DFT results

r²SCAN run on MnGa2O4 (manganese gallate) (C2/m, No. 12), (010) surface plane, 4.5 Å thick film (remark: not the ground state) finished: maximum local spin moment = 4.368 μ_B